Computed values

When a surface Ru atom (bonded to 6 Al and 4 Ru, and to Cl of the adsorbate; 0.2 Å above the adsorbate-free surface's top heavy atom; one of 4 alike) beside intact adsorbed HfCl4 on pristine RuAl(110) (coverage 1.00 × 10¹⁴ cm⁻²) is calculated with RPBE ΔSCF on r²SCAN+rVV10 geometries (remark: its lab check passed, but had no case like this; at best metastable, as a reacted form is lower), the core-level Ru 3d5/2 binding-energy shift (relative to the substrate's own line) is 0.18 eV.